Calculated properties

ordered NaIn₀.₅Ga₁.₅O₃, freestanding sheet; PW91; calculated band gap: 0.81 eV
GeSb₂Te₄, Ga atom occupying a Ge lattice site in a sheet, 1 in 4; DFT-PBEsol; calculated largest gap near E_F: 0.458 eV; calculated E_gap (HOMO-LUMO): 0.000 eV